HSE06 hybrid DFT gives the Rb3TaO8(1 1 0) surface in I-42m (outermost layer half a layer of Rb, subsurface O, from the bulk band edges) an ionization energy of 4.99 eV.
HSE06 hybrid DFT gives the (110) surface of Ba2SrTi3O9 in Cmm2 (ending in half a plane of SrO over TiO2, from the bulk band edges) an ionization energy of 6.27 eV.
r²SCAN+U gives the MnSr2Ge2O7(1 1 0) surface in P-42_1m (outermost layer half a layer of Mn, subsurface 2 O, from the bulk band edges) an ionization energy of 4.79 eV.
r2SCAN meta-GGA predicts that the CsSO3F(0 0 1) surface in P2_1/c (outermost layer OF, subsurface 2 O, from the bulk band edges) has an ionization energy of 7.19 eV.